First-principles data

Task: estimate the PBEsol + SOC result for Cu3Au-type TiPt3.
Answer: TCR at room temperature 0.36 % per K, ρ(77 K) 3.1 μΩ cm, ρ_wire (8 nm, 300 K, best of three axes) 70 μΩ cm, current-weighted electron mean free path at room temperature 26 nm, Drude relaxation time at room temperature 51 fs and electronic thermal conductivity from the Wiedemann–Franz law at room temperature 37 W m⁻¹ K⁻¹

Q: What does r2SCAN give for Ba3Mg3In8 [Immm, no. 71]?
A: The TCR at room temperature is 0.35 % per K, the ρ(77 K) is 7.9 μΩ cm, the ρ_wire (8 nm, 300 K, best of three axes) is 60 μΩ cm, the current-weighted electron mean free path at room temperature is 9.0 nm, the Drude relaxation time at room temperature is 13 fs and the electronic thermal conductivity from the Wiedemann–Franz law at room temperature is 19 W m⁻¹ K⁻¹.

Task: estimate the r2SCAN result for RuPdP [F-43m].
Answer: TCR at room temperature 0.38 % per K, ρ(77 K) 0.68 μΩ cm, ρ_wire (8 nm, 300 K, best of three axes) 17 μΩ cm, current-weighted electron mean free path at room temperature 19 nm, Drude relaxation time at room temperature 23 fs and electronic thermal conductivity from the Wiedemann–Franz law at room temperature 140 W m⁻¹ K⁻¹

Task: estimate the r2SCAN result for MoAl5 [P6_322, no. 182].
Answer: TCR at room temperature 0.41 % per K, ρ(77 K) 0.93 μΩ cm, ρ_wire (8 nm, 300 K, best of three axes) 37 μΩ cm, current-weighted electron mean free path at room temperature 22 nm, Drude relaxation time at room temperature 29 fs and electronic thermal conductivity from the Wiedemann–Franz law at room temperature 62 W m⁻¹ K⁻¹

Task: estimate the r2SCAN result for beta-Nb2C.
Answer: TCR at room temperature 0.40 % per K, ρ(77 K) 4.2 μΩ cm, ρ_wire (8 nm, 300 K, best of three axes) 47 μΩ cm, current-weighted electron mean free path at room temperature 6.0 nm, Drude relaxation time at room temperature 14 fs and electronic thermal conductivity from the Wiedemann–Franz law at room temperature 20 W m⁻¹ K⁻¹

Task: estimate the r2SCAN result for NbNiAs2 [Pnma].
Answer: TCR at room temperature 0.37 % per K, ρ(77 K) 6.7 μΩ cm, ρ_wire (8 nm, 300 K, best of three axes) 64 μΩ cm, current-weighted electron mean free path at room temperature 5.7 nm, Drude relaxation time at room temperature 14 fs and electronic thermal conductivity from the Wiedemann–Franz law at room temperature 15 W m⁻¹ K⁻¹

Q: What does r2SCAN give for AgAl2 [P-3m1, no. 164]?
A: The TCR at room temperature is 0.38 % per K, the ρ(77 K) is 0.64 μΩ cm, the ρ_wire (8 nm, 300 K, best of three axes) is 12 μΩ cm, the current-weighted electron mean free path at room temperature is 21 nm, the Drude relaxation time at room temperature is 15 fs and the electronic thermal conductivity from the Wiedemann–Franz law at room temperature is 150 W m⁻¹ K⁻¹.

Task: estimate the r2SCAN result for ZrTi2N [Cmmm, no. 65].
Answer: TCR at room temperature 0.43 % per K, ρ(77 K) 1.8 μΩ cm, ρ_wire (8 nm, 300 K, best of three axes) 30 μΩ cm, current-weighted electron mean free path at room temperature 9.8 nm, Drude relaxation time at room temperature 19 fs and electronic thermal conductivity from the Wiedemann–Franz law at room temperature 36 W m⁻¹ K⁻¹

Q: What does r2SCAN give for CaCu2Ge2 [I4/mmm, no. 139]?
A: The TCR at room temperature is 0.36 % per K, the ρ(77 K) is 1.6 μΩ cm, the ρ_wire (8 nm, 300 K, best of three axes) is 17 μΩ cm, the current-weighted electron mean free path at room temperature is 13 nm, the Drude relaxation time at room temperature is 14 fs and the electronic thermal conductivity from the Wiedemann–Franz law at room temperature is 74 W m⁻¹ K⁻¹.

Q: What does r2SCAN give for WMo3 [R-3m]?
A: The TCR at room temperature is 0.38 % per K, the ρ(77 K) is 0.61 μΩ cm, the ρ_wire (8 nm, 300 K, best of three axes) is 11 μΩ cm, the current-weighted electron mean free path at room temperature is 14 nm, the Drude relaxation time at room temperature is 13 fs and the electronic thermal conductivity from the Wiedemann–Franz law at room temperature is 130 W m⁻¹ K⁻¹.

Task: estimate the r2SCAN result for Pt2Si [I4/mmm, no. 139].
Answer: TCR at room temperature 0.36 % per K, ρ(77 K) 0.79 μΩ cm, ρ_wire (8 nm, 300 K, best of three axes) 11 μΩ cm, current-weighted electron mean free path at room temperature 36 nm, Drude relaxation time at room temperature 21 fs and electronic thermal conductivity from the Wiedemann–Franz law at room temperature 170 W m⁻¹ K⁻¹

Task: estimate the r2SCAN result for TaGe [P213].
Answer: TCR at room temperature 0.36 % per K, ρ(77 K) 3.3 μΩ cm, ρ_wire (8 nm, 300 K, best of three axes) 43 μΩ cm, current-weighted electron mean free path at room temperature 8.4 nm, Drude relaxation time at room temperature 13 fs and electronic thermal conductivity from the Wiedemann–Franz law at room temperature 36 W m⁻¹ K⁻¹

Q: What does r2SCAN give for LaCo2B2 [I4/mmm, no. 139]?
A: The TCR at room temperature is 0.42 % per K, the ρ(77 K) is 2.9 μΩ cm, the ρ_wire (8 nm, 300 K, best of three axes) is 31 μΩ cm, the current-weighted electron mean free path at room temperature is 6.9 nm, the Drude relaxation time at room temperature is 14 fs and the electronic thermal conductivity from the Wiedemann–Franz law at room temperature is 32 W m⁻¹ K⁻¹.

Q: What does r2SCAN give for TmPdSn [P-62m, no. 189]?
A: The TCR at room temperature is 0.34 % per K, the ρ(77 K) is 7.8 μΩ cm, the ρ_wire (8 nm, 300 K, best of three axes) is 33 μΩ cm, the current-weighted electron mean free path at room temperature is 7.3 nm, the Drude relaxation time at room temperature is 12 fs and the electronic thermal conductivity from the Wiedemann–Franz law at room temperature is 19 W m⁻¹ K⁻¹.

Q: What does PBEsol + SOC give for NbPt2 [Immm]?
A: The TCR at room temperature is 0.36 % per K, the ρ(77 K) is 2.1 μΩ cm, the ρ_wire (8 nm, 300 K, best of three axes) is 12 μΩ cm, the current-weighted electron mean free path at room temperature is 7.9 nm, the Drude relaxation time at room temperature is 10 fs and the electronic thermal conductivity from the Wiedemann–Franz law at room temperature is 55 W m⁻¹ K⁻¹.

Q: What does r2SCAN give for TaTe3 [Cmcm, no. 63]?
A: The TCR at room temperature is 0.35 % per K, the ρ(77 K) is 12 μΩ cm, the ρ_wire (8 nm, 300 K, best of three axes) is 37 μΩ cm, the current-weighted electron mean free path at room temperature is 4.5 nm, the Drude relaxation time at room temperature is 8.4 fs and the electronic thermal conductivity from the Wiedemann–Franz law at room temperature is 12 W m⁻¹ K⁻¹.

Q: What does r2SCAN give for NdPt [Cmcm]?
A: The TCR at room temperature is 0.34 % per K, the ρ(77 K) is 3.1 μΩ cm, the ρ_wire (8 nm, 300 K, best of three axes) is 20 μΩ cm, the current-weighted electron mean free path at room temperature is 8.4 nm, the Drude relaxation time at room temperature is 12 fs and the electronic thermal conductivity from the Wiedemann–Franz law at room temperature is 50 W m⁻¹ K⁻¹.

Q: What does r2SCAN give for La3Mg3Pt2Cu [P-62m, no. 189]?
A: The TCR at room temperature is 0.35 % per K, the ρ(77 K) is 9.4 μΩ cm, the ρ_wire (8 nm, 300 K, best of three axes) is 37 μΩ cm, the current-weighted electron mean free path at room temperature is 4.3 nm, the Drude relaxation time at room temperature is 8.7 fs and the electronic thermal conductivity from the Wiedemann–Franz law at room temperature is 16 W m⁻¹ K⁻¹.

Task: estimate the r2SCAN result for LaIr3B2 [P6/mmm, no. 191].
Answer: TCR at room temperature 0.35 % per K, ρ(77 K) 11 μΩ cm, ρ_wire (8 nm, 300 K, best of three axes) 50 μΩ cm, current-weighted electron mean free path at room temperature 5.0 nm, Drude relaxation time at room temperature 6.1 fs and electronic thermal conductivity from the Wiedemann–Franz law at room temperature 14 W m⁻¹ K⁻¹

Task: estimate the r2SCAN result for Zr2IrSi2 [P4/mbm, no. 127].
Answer: TCR at room temperature 0.38 % per K, ρ(77 K) 11 μΩ cm, ρ_wire (8 nm, 300 K, best of three axes) 62 μΩ cm, current-weighted electron mean free path at room temperature 4.2 nm, Drude relaxation time at room temperature 12 fs and electronic thermal conductivity from the Wiedemann–Franz law at room temperature 9.4 W m⁻¹ K⁻¹

Q: What does r2SCAN give for Ho3Rh9Sn3Si2 [P-62m]?
A: The TCR at room temperature is 0.35 % per K, the ρ(77 K) is 7.1 μΩ cm, the ρ_wire (8 nm, 300 K, best of three axes) is 27 μΩ cm, the current-weighted electron mean free path at room temperature is 17 nm, the Drude relaxation time at room temperature is 24 fs and the electronic thermal conductivity from the Wiedemann–Franz law at room temperature is 20 W m⁻¹ K⁻¹.

Q: What does r2SCAN give for SrMg2Ag [Cmcm, no. 63]?
A: The TCR at room temperature is 0.36 % per K, the ρ(77 K) is 2.8 μΩ cm, the ρ_wire (8 nm, 300 K, best of three axes) is 26 μΩ cm, the current-weighted electron mean free path at room temperature is 12 nm, the Drude relaxation time at room temperature is 15 fs and the electronic thermal conductivity from the Wiedemann–Franz law at room temperature is 46 W m⁻¹ K⁻¹.

Task: estimate the PBEsol + SOC result for ThTc2 [P6_3/mmc, no. 194].
Answer: TCR at room temperature 0.35 % per K, ρ(77 K) 12 μΩ cm, ρ_wire (8 nm, 300 K, best of three axes) 57 μΩ cm, current-weighted electron mean free path at room temperature 2.4 nm, Drude relaxation time at room temperature 6.4 fs and electronic thermal conductivity from the Wiedemann–Franz law at room temperature 12 W m⁻¹ K⁻¹

Q: What does PBEsol + SOC give for CaCu5-type SrPt5?
A: The TCR at room temperature is 0.35 % per K, the ρ(77 K) is 4.7 μΩ cm, the ρ_wire (8 nm, 300 K, best of three axes) is 26 μΩ cm, the current-weighted electron mean free path at room temperature is 7.1 nm, the Drude relaxation time at room temperature is 13 fs and the electronic thermal conductivity from the Wiedemann–Franz law at room temperature is 32 W m⁻¹ K⁻¹.